First-principles data

| formula | system | functional | remark | result |
|---|---|---|---|---|
| bare (110) face of tungsten | reaction Mo(PhEt)2 → C16H19Mo* + H* (by C-H scission; Mo(PhEt)2 = bis(ethylbenzene)molybdenum) at a full inhibitor layer of butylphosphonic acid (bound by BuPO3H2 → PC4H10O3* + ½ H2; 5.4 per nm²), 1.48 nm² periodic slab, gas held at 10 Pa | transition-state theory on r2SCAN+rVV10 | not checked against measurements; from a constrained structure, not a true saddle; the final products' energy is unknown; with estimated vibrations | log10 of the site-normalised net rate (s⁻¹) at 150 °C, parallel reactions not considered -77.2; log10 of the site-normalised net rate (s⁻¹) at 250 °C, parallel reactions not considered -63.0; log10 of the site-normalised net rate (s⁻¹) at 350 °C, parallel reactions not considered -53.3 |
| amorphous SiO2 with 4.1 OH per nm² | reaction O-H* + HfCp(OMe)3 → O-Hf(C5H5)(OMe)2* + MeOH (HfCp(OMe)3 = (cyclopentadienyl)trimethoxohafnium), 1.45 nm² cell, gas at 10 Pa | transition-state theory on optB88-vdW//r2SCAN+rVV10 | r2SCAN+rVV10 missed its lab check on sticking probabilities; one patch of a glass that a learned potential made; the slab has a lower form | log10 of the site-normalised net rate (s⁻¹) at 150 °C, parallel reactions not considered 4.1; log10 of the site-normalised net rate (s⁻¹) at 250 °C, parallel reactions not considered 4.1; log10 of the site-normalised net rate (s⁻¹) at 350 °C, parallel reactions not considered 4.0; log10 of the site-normalised net rate (s⁻¹) at 450 °C, parallel reactions not considered 3.2 |
| amorphous Al2O3 surface with an OH density of 7.2 nm⁻² | reaction O-H* + Mo(NtBu)2(NMe2)2 → O-Mo(NtBu)(NHtBu)(NMe2)2* (Mo(NtBu)2(NMe2)2 = bis(tert-butylimido)bis(dimethylamido)molybdenum), 2.22 nm² periodic slab, gas held at 10 Pa | transition-state theory on ωB97M-V//r2SCAN+rVV10 | r2SCAN+rVV10 missed its lab check on sticking probabilities; a lower path may exist; a proton moves first, over the path's highest saddle; includes a surface proton's move; one patch of a glass that a learned potential made; the product can fall back, so it assumes a further step that takes 1 s; the product is barely a minimum; the slab has a lower form | log10 of the site-normalised net rate (s⁻¹) at 150 °C, parallel reactions not considered -0.6; log10 of the site-normalised net rate (s⁻¹) at 250 °C, parallel reactions not considered -4.1; log10 of the site-normalised net rate (s⁻¹) at 350 °C, parallel reactions not considered -6.7; log10 of the site-normalised net rate (s⁻¹) at 450 °C, parallel reactions not considered -8.6 |
| clean (100)-oriented TiN surface | reaction Mo(PhEt)2 → C16H19Mo* + H* (by C-H scission, with the H going to the surface's N; Mo(PhEt)2 = bis(ethylbenzene)molybdenum), 1.16 nm² periodic slab, gas held at 10 Pa | transition-state theory on r2SCAN+rVV10 | this method missed its lab check on sticking probabilities; a structure isn't fully relaxed; crowded by its periodic images; the product can fall back, so it assumes a further step that takes 1 s; with estimated vibrations | log10 of the site-normalised net rate (s⁻¹) at 150 °C, parallel reactions not considered -9.6; log10 of the site-normalised net rate (s⁻¹) at 250 °C, parallel reactions not considered -10.2; log10 of the site-normalised net rate (s⁻¹) at 350 °C, parallel reactions not considered -10.9; log10 of the site-normalised net rate (s⁻¹) at 450 °C, parallel reactions not considered -11.3 |
| amorphous Si3N4 with 4.3×10¹⁴ cm⁻² NH2 and 4.3×10¹⁴ cm⁻² NH | reaction N-H* + TiCl4 → N-TiCl3* + HCl at a full inhibitor layer of acetic acid (bound by AcOH + NH2* → C2H3O2* + NH3; 4.3 per nm²), 1.16 nm² periodic slab, gas held at 10 Pa | transition-state theory on r2SCAN+rVV10 | not checked against measurements; its edge-sharing tetrahedra may be unusually reactive; one patch of a glass that a learned potential made; the slab has a lower form; with estimated vibrations | log10 of the site-normalised net rate (s⁻¹) at 150 °C, parallel reactions not considered -3.0; log10 of the site-normalised net rate (s⁻¹) at 250 °C, parallel reactions not considered -2.4; log10 of the site-normalised net rate (s⁻¹) at 350 °C, parallel reactions not considered -2.0 |
| bare (0001) face of ruthenium | reaction CH3O3S* → CH3O2S* + O* at a full inhibitor layer of methanesulfonic acid (bound by MeSO3H → CH3SO3* + ½ H2; 5.7 per nm²), 1.57 nm² surface unit cell | transition-state theory on optB88-vdW//r2SCAN+rVV10 | r2SCAN+rVV10 missed its lab check on layers' densities and losses; faster ways of decomposing weren't searched; the product can fall back, so it assumes a further step that takes 1 s; the products may lie far above their lowest places; with estimated vibrations | log10 of the site-normalised net rate (s⁻¹) at 150 °C, parallel reactions not considered -13.3; log10 of the site-normalised net rate (s⁻¹) at 250 °C, parallel reactions not considered -10.8; log10 of the site-normalised net rate (s⁻¹) at 350 °C, parallel reactions not considered -9.0; log10 of the site-normalised net rate (s⁻¹) at 450 °C, parallel reactions not considered -7.8 |
| hydroxylated m-ZrO2(-111) with 4.5 bridging OH/nm² | reaction O-[C3H9Si]* + Ru(EtCp)2 → O-Ru(EtCp)* + [C3H9Si]EtCp (Ru(EtCp)2 = bis(ethylcyclopentadienyl)ruthenium) at a full inhibitor layer of (dimethylamino)trimethylsilane (bound by SiMe3(NMe2) + H* → SiC3H9* + C2H7N; 3.0 per nm²), less one molecule per cell,, 1.33 nm² periodic slab, gas held at 10 Pa | transition-state theory on HSE06-D3(BJ)//r2SCAN+rVV10 | not checked against measurements; from a constrained structure, not a true saddle; the final products' energy is unknown; with estimated vibrations | log10 of the site-normalised net rate (s⁻¹) at 150 °C, parallel reactions not considered -53.6; log10 of the site-normalised net rate (s⁻¹) at 250 °C, parallel reactions not considered -43.7; log10 of the site-normalised net rate (s⁻¹) at 350 °C, parallel reactions not considered -37.0 |
| amorphous TiO2 surface with an OH density of 4.1 nm⁻² | reaction C6H11* + H2 → C6H12 + H* at a full inhibitor layer of 3-hexyne (bound by hexyne + H* → C6H11*; 2.7 per nm²), 1.46 nm² periodic slab, gas held at 10 Pa | transition-state theory on optB88-vdW//r2SCAN+rVV10 | r2SCAN+rVV10 missed its lab check on layers' densities and losses; one patch of a glass that a learned potential made; the loss may only thin the layer; with estimated vibrations | log10 of the site-normalised net rate (s⁻¹) at 150 °C, parallel reactions not considered -34.3; log10 of the site-normalised net rate (s⁻¹) at 250 °C, parallel reactions not considered -27.3; log10 of the site-normalised net rate (s⁻¹) at 350 °C, parallel reactions not considered -22.5; log10 of the site-normalised net rate (s⁻¹) at 450 °C, parallel reactions not considered -19.1 |
| amorphous Ta2O5 surface with an OH density of 4.7 nm⁻² | reaction BuPO3H2 → PC4H10O3* + H* (BuPO3H2 = butylphosphonic acid), 1.27 nm² periodic slab, gas held at 10 Pa | transition-state theory on rev-vdW-DF2//r2SCAN+rVV10 | this method missed its lab check on sticking probabilities; a higher saddle may lie on the way; no saddle was found; one patch of a glass that a learned potential made; the product can fall back, so it assumes a further step that takes 1 s; the slab has a lower form | log10 of the site-normalised net rate (s⁻¹) at 150 °C, parallel reactions not considered 4.3; log10 of the site-normalised net rate (s⁻¹) at 250 °C, parallel reactions not considered 4.3; log10 of the site-normalised net rate (s⁻¹) at 350 °C, parallel reactions not considered 2.1; log10 of the site-normalised net rate (s⁻¹) at 450 °C, parallel reactions not considered -0.5 |
| bare Cu(111) | reaction Hthd → C11H19O2* + H* (by C-H scission; Hthd = 2,2,6,6-tetramethyl-3,5-heptanedione (enol)), 1.48 nm² cell, gas at 10 Pa | transition-state theory on r2SCAN+rVV10 | this method missed its lab check on sticking probabilities; assumes that the H is carried off; with estimated vibrations | log10 of the site-normalised net rate (s⁻¹) at 150 °C, parallel reactions not considered -2.7; log10 of the site-normalised net rate (s⁻¹) at 250 °C, parallel reactions not considered -2.2; log10 of the site-normalised net rate (s⁻¹) at 350 °C, parallel reactions not considered -1.8; log10 of the site-normalised net rate (s⁻¹) at 450 °C, parallel reactions not considered -1.5 |
| amorphous Si2N2O surface model with NH2, OH and NH groups at respective areal densities of 1.7, 3.4 and 3.4 nm⁻² | reaction O-[C3H9Si]* + MoO2Cl2 → O-MoOCl2(O[C3H9Si])* at a full inhibitor layer of (dimethylamino)trimethylsilane (bound by SiMe3(NMe2) + H* → SiC3H9* + C2H7N; 2.5 per nm²), 1.18 nm² periodic slab, gas held at 10 Pa | transition-state theory on r2SCAN+rVV10 | not checked against measurements; its edge-sharing tetrahedra may be unusually reactive; one patch of a glass that a learned potential made; the product can fall back, so it assumes a further step that takes 1 s; the slab has a lower form; with estimated vibrations | log10 of the site-normalised net rate (s⁻¹) at 250 °C, parallel reactions not considered -14.1; log10 of the site-normalised net rate (s⁻¹) at 400 °C, parallel reactions not considered -12.6; log10 of the site-normalised net rate (s⁻¹) at 550 °C, parallel reactions not considered -12.9 |
| amorphous WO3 with 4.1 OH/nm² (model of the native oxide on W) | reaction BuPO3H2 → PC4H11O3(H)* (in which the surface's O-H bond parts, with what it took from the surface in brackets; BuPO3H2 = butylphosphonic acid), 1.46 nm² periodic slab, gas held at 10 Pa | transition-state theory on rev-vdW-DF2//r2SCAN+rVV10 | this method missed its lab check on sticking probabilities; no saddle was found; one patch of a glass that a learned potential made; the product can fall back, so it assumes a further step that takes 1 s | log10 of the site-normalised net rate (s⁻¹) at 150 °C, parallel reactions not considered 2.0; log10 of the site-normalised net rate (s⁻¹) at 250 °C, parallel reactions not considered -1.6; log10 of the site-normalised net rate (s⁻¹) at 350 °C, parallel reactions not considered -4.0; log10 of the site-normalised net rate (s⁻¹) at 450 °C, parallel reactions not considered -5.8 |
| amorphous HfO2 surface with an OH density of 6.7 nm⁻² | reaction AsH3 → AsH2* + H* (with the H going to the surface's O), 1.19 nm² periodic slab, gas held at 10 Pa | transition-state theory on rev-vdW-DF2//r2SCAN+rVV10 | this method missed its lab check on sticking probabilities; a by-product's leaving isn't counted; one patch of a glass that a learned potential made; other bonds change too; the product can fall back, so it assumes a further step that takes 1 s | log10 of the site-normalised net rate (s⁻¹) at 150 °C, parallel reactions not considered -16.3; log10 of the site-normalised net rate (s⁻¹) at 250 °C, parallel reactions not considered -15.5; log10 of the site-normalised net rate (s⁻¹) at 350 °C, parallel reactions not considered -14.9; log10 of the site-normalised net rate (s⁻¹) at 450 °C, parallel reactions not considered -14.4 |
| bare Mo(110) | reaction [C2H5S]* + Mo(CO)6 → [C2H5S]Mo(CO)5* + CO at a full inhibitor layer of ethanethiol (bound by EtSH → C2H5S* + ½ H2; 5.9 per nm²), less one molecule per cell,, 1.54 nm² cell, gas at 10 Pa | transition-state theory on rev-vdW-DF2//r2SCAN+rVV10 | not checked against measurements; from a constrained structure, not a true saddle; the separated products may be too high; with estimated vibrations | log10 of the site-normalised net rate (s⁻¹) at 150 °C, parallel reactions not considered -14.4; log10 of the site-normalised net rate (s⁻¹) at 250 °C, parallel reactions not considered -12.1; log10 of the site-normalised net rate (s⁻¹) at 350 °C, parallel reactions not considered -10.4 |
| bare (111) face of platinum | reaction HfCl4 → HfCl3* + Cl* at a full inhibitor layer of butanethiol (bound by BuSH → C4H9S* + ½ H2; 5.4 per nm²), less one molecule per cell,, 1.67 nm² periodic slab, gas held at 10 Pa | transition-state theory on rev-vdW-DF2//r2SCAN+rVV10 | not checked against measurements; from a constrained structure, not a true saddle; the inhibitors move aside, over an unknown barrier; the product can fall back, so it assumes a further step that takes 1 s; the top may be a constrained point on the way into the layer; with estimated vibrations | log10 of the site-normalised net rate (s⁻¹) at 150 °C, parallel reactions not considered -6.2; log10 of the site-normalised net rate (s⁻¹) at 250 °C, parallel reactions not considered -7.4; log10 of the site-normalised net rate (s⁻¹) at 350 °C, parallel reactions not considered -8.1 |
| Si(110):H with one Si–H bond per top-layer atom | reaction Si-H* + SiCl4 → Si-Cl* + SiHCl3, 1.25 nm² periodic slab, gas held at 10 Pa | transition-state theory on ωB97M-V//r2SCAN+rVV10 | r2SCAN+rVV10 missed its lab check on sticking probabilities | log10 of the site-normalised net rate (s⁻¹) at 150 °C, parallel reactions not considered -21.5; log10 of the site-normalised net rate (s⁻¹) at 250 °C, parallel reactions not considered -17.4; log10 of the site-normalised net rate (s⁻¹) at 350 °C, parallel reactions not considered -14.5; log10 of the site-normalised net rate (s⁻¹) at 450 °C, parallel reactions not considered -12.4 |
| bare (0001) face of cobalt | reaction [C6H5N]H* + CoCp2 → [C6H5N]Co(C5H5)* + CpH (CoCp2 = bis(cyclopentadienyl)cobalt) at a full inhibitor layer of aniline (bound by aniline → C6H6N* + ½ H2; 2.0 per nm²), less one molecule per cell,, 1.47 nm² periodic slab, gas held at 10 Pa | transition-state theory on rev-vdW-DF2//r2SCAN+rVV10 | not checked against measurements; a structure isn't fully relaxed; from a constrained structure, not a true saddle; the final products' energy is unknown; with estimated vibrations | log10 of the site-normalised net rate (s⁻¹) at 150 °C, parallel reactions not considered -23.6; log10 of the site-normalised net rate (s⁻¹) at 250 °C, parallel reactions not considered -19.3; log10 of the site-normalised net rate (s⁻¹) at 350 °C, parallel reactions not considered -16.4 |